formula & symmetry & theory & result \\
\hline
Rh₃Ir₂Pt₄ & C2/m & r2SCAN meta-GGA & free-carrier plasma frequency 6.25 eV; r.m.s. Fermi speed 3.87 ×10⁵ m/s; λ × ρ0 5.31 ×10⁻¹⁶ Ω m²; minimum plasma energy ħω_p 5.66 eV; maximum Drude plasma frequency 6.67 eV; ρλ product along the best axis 4.80 ×10⁻¹⁶ Ω m² \\
La₂MgIr₂Al & Ibam & r2SCAN meta-GGA & free-carrier plasma frequency 3.49 eV; r.m.s. Fermi speed 4.10 ×10⁵ m/s; λ × ρ0 17.6 ×10⁻¹⁶ Ω m²; minimum plasma energy ħω_p 2.00 eV; maximum Drude plasma frequency 4.10 eV; ρλ product along the best axis 12.9 ×10⁻¹⁶ Ω m² \\
NiAuSn₂ & Pmmn & r2SCAN meta-GGA & free-carrier plasma frequency 5.83 eV; r.m.s. Fermi speed 7.73 ×10⁵ m/s; λ × ρ0 11.7 ×10⁻¹⁶ Ω m²; minimum plasma energy ħω_p 5.17 eV; maximum Drude plasma frequency 6.19 eV; ρλ product along the best axis 10.6 ×10⁻¹⁶ Ω m² \\
Ca₃Cu₂Ge₄ & C2/m & r2SCAN meta-GGA & free-carrier plasma frequency 3.42 eV; r.m.s. Fermi speed 4.96 ×10⁵ m/s; λ × ρ0 22.5 ×10⁻¹⁶ Ω m²; minimum plasma energy ħω_p 2.09 eV; maximum Drude plasma frequency 4.12 eV; ρλ product along the best axis 15.9 ×10⁻¹⁶ Ω m² \\
Mg5Ag5Ga2 & C2/m & r2SCAN meta-GGA & free-carrier plasma frequency 6.06 eV; r.m.s. Fermi speed 9.85 ×10⁵ m/s; λ × ρ0 14.1 ×10⁻¹⁶ Ω m²; minimum plasma energy ħω_p 5.48 eV; maximum Drude plasma frequency 6.41 eV; ρλ product along the best axis 13.0 ×10⁻¹⁶ Ω m² \\
Ti5Ir6Ga & Immm & r2SCAN meta-GGA & free-carrier plasma frequency 3.56 eV; r.m.s. Fermi speed 3.75 ×10⁵ m/s; λ × ρ0 18.1 ×10⁻¹⁶ Ω m²; minimum plasma energy ħω_p 1.87 eV; maximum Drude plasma frequency 5.27 eV; ρλ product along the best axis 8.99 ×10⁻¹⁶ Ω m² \\
ScMnCoC₂ & I4̄m2 & r2SCAN meta-GGA & free-carrier plasma frequency 4.09 eV; r.m.s. Fermi speed 3.75 ×10⁵ m/s; λ × ρ0 11.5 ×10⁻¹⁶ Ω m²; minimum plasma energy ħω_p 3.94 eV; maximum Drude plasma frequency 4.37 eV; ρλ product along the best axis 10.3 ×10⁻¹⁶ Ω m² \\
Fe6RhIr & P4/mmm & r2SCAN meta-GGA & free-carrier plasma frequency 5.23 eV; r.m.s. Fermi speed 6.56 ×10⁵ m/s; λ × ρ0 13.9 ×10⁻¹⁶ Ω m²; minimum plasma energy ħω_p 5.20 eV; maximum Drude plasma frequency 5.29 eV; ρλ product along the best axis 12.9 ×10⁻¹⁶ Ω m² \\
NiHg & Pm3̄m & r2SCAN meta-GGA & free-carrier plasma frequency 6.09 eV; r.m.s. Fermi speed 6.08 ×10⁵ m/s; λ × ρ0 8.20 ×10⁻¹⁶ Ω m² \\
ScHfZn & I4mm & r2SCAN meta-GGA & free-carrier plasma frequency 3.18 eV; r.m.s. Fermi speed 2.96 ×10⁵ m/s; λ × ρ0 15.5 ×10⁻¹⁶ Ω m²; minimum plasma energy ħω_p 2.04 eV; maximum Drude plasma frequency 3.61 eV; ρλ product along the best axis 12.1 ×10⁻¹⁶ Ω m² \\
Pt8GaAl2 & Immm & r2SCAN meta-GGA & free-carrier plasma frequency 4.36 eV; r.m.s. Fermi speed 5.25 ×10⁵ m/s; λ × ρ0 14.7 ×10⁻¹⁶ Ω m²; minimum plasma energy ħω_p 3.97 eV; maximum Drude plasma frequency 5.01 eV; ρλ product along the best axis 11.9 ×10⁻¹⁶ Ω m² \\
ScMgZrZn & P4mm & r2SCAN meta-GGA & free-carrier plasma frequency 2.79 eV; r.m.s. Fermi speed 3.57 ×10⁵ m/s; λ × ρ0 23.6 ×10⁻¹⁶ Ω m²; minimum plasma energy ħω_p 2.58 eV; maximum Drude plasma frequency 3.17 eV; ρλ product along the best axis 17.9 ×10⁻¹⁶ Ω m² \\
CeEuO₂Br₂ & P4mm & r²SCAN+rVV10 & free-carrier plasma frequency 0.23 eV; r.m.s. Fermi speed 0.17 ×10⁵ m/s; λ × ρ0 179 ×10⁻¹⁶ Ω m²; minimum plasma energy ħω_p 0.03 eV; maximum Drude plasma frequency 0.29 eV; ρλ product along the best axis 121 ×10⁻¹⁶ Ω m² \\
Ca2Cu3Zn & Fmmm & r2SCAN meta-GGA & free-carrier plasma frequency 5.74 eV; r.m.s. Fermi speed 7.48 ×10⁵ m/s; λ × ρ0 11.9 ×10⁻¹⁶ Ω m²; minimum plasma energy ħω_p 5.16 eV; maximum Drude plasma frequency 6.18 eV; ρλ product along the best axis 10.2 ×10⁻¹⁶ Ω m² \\
Tl3U3NpS8 & R-3m & r²SCAN+rVV10 & free-carrier plasma frequency 1.39 eV; r.m.s. Fermi speed 3.05 ×10⁵ m/s; λ × ρ0 78.4 ×10⁻¹⁶ Ω m²; minimum plasma energy ħω_p 0.22 eV; maximum Drude plasma frequency 1.69 eV; ρλ product along the best axis 52.8 ×10⁻¹⁶ Ω m² \\
AgMn4S8 & F-43m & r2SCAN meta-GGA & free-carrier plasma frequency 2.05 eV; r.m.s. Fermi speed 3.03 ×10⁵ m/s; λ × ρ0 37.0 ×10⁻¹⁶ Ω m²; transport spin polarisation 100 % \\
Ba2Sr2PdAu2 & C2/m & r2SCAN meta-GGA & free-carrier plasma frequency 2.52 eV; r.m.s. Fermi speed 3.82 ×10⁵ m/s; λ × ρ0 32.8 ×10⁻¹⁶ Ω m²; minimum plasma energy ħω_p 2.25 eV; maximum Drude plasma frequency 2.86 eV; ρλ product along the best axis 28.5 ×10⁻¹⁶ Ω m² \\
Au₃SnBi₃ & R3̄ & r²SCAN+rVV10 & free-carrier plasma frequency 3.86 eV; r.m.s. Fermi speed 6.03 ×10⁵ m/s; λ × ρ0 21.3 ×10⁻¹⁶ Ω m²; minimum plasma energy ħω_p 3.76 eV; maximum Drude plasma frequency 3.90 eV; ρλ product along the best axis 21.0 ×10⁻¹⁶ Ω m² \\
Y₅Sb₄S & Immm & r²SCAN+rVV10 & free-carrier plasma frequency 3.04 eV; r.m.s. Fermi speed 6.52 ×10⁵ m/s; λ × ρ0 36.2 ×10⁻¹⁶ Ω m²; minimum plasma energy ħω_p 2.58 eV; maximum Drude plasma frequency 3.26 eV; ρλ product along the best axis 31.6 ×10⁻¹⁶ Ω m² \\
CaRhAl & Pbcm & r2SCAN meta-GGA & free-carrier plasma frequency 3.21 eV; r.m.s. Fermi speed 3.74 ×10⁵ m/s; λ × ρ0 20.7 ×10⁻¹⁶ Ω m²; minimum plasma energy ħω_p 2.06 eV; maximum Drude plasma frequency 3.90 eV; ρλ product along the best axis 16.2 ×10⁻¹⁶ Ω m² \\
MgAg₂In₂ & P3̄m1 & r2SCAN meta-GGA & free-carrier plasma frequency 5.68 eV; r.m.s. Fermi speed 11.5 ×10⁵ m/s; λ × ρ0 18.2 ×10⁻¹⁶ Ω m²; minimum plasma energy ħω_p 5.41 eV; maximum Drude plasma frequency 6.18 eV; ρλ product along the best axis 15.6 ×10⁻¹⁶ Ω m² \\
CaIr2Ge4 & Pnma & r2SCAN meta-GGA & free-carrier plasma frequency 3.72 eV; r.m.s. Fermi speed 5.72 ×10⁵ m/s; λ × ρ0 21.9 ×10⁻¹⁶ Ω m²; minimum plasma energy ħω_p 1.88 eV; maximum Drude plasma frequency 5.74 eV; ρλ product along the best axis 9.97 ×10⁻¹⁶ Ω m² \\
La₄Au₂In₅ & P2/m & r2SCAN meta-GGA & free-carrier plasma frequency 3.35 eV; r.m.s. Fermi speed 3.99 ×10⁵ m/s; λ × ρ0 18.8 ×10⁻¹⁶ Ω m²; minimum plasma energy ħω_p 2.50 eV; maximum Drude plasma frequency 4.28 eV; ρλ product along the best axis 12.4 ×10⁻¹⁶ Ω m² \\
YbNiSi₂ & Cmcm & r2SCAN meta-GGA & free-carrier plasma frequency 4.20 eV; r.m.s. Fermi speed 4.36 ×10⁵ m/s; λ × ρ0 12.6 ×10⁻¹⁶ Ω m²; minimum plasma energy ħω_p 3.24 eV; maximum Drude plasma frequency 4.76 eV; ρλ product along the best axis 10.1 ×10⁻¹⁶ Ω m² \\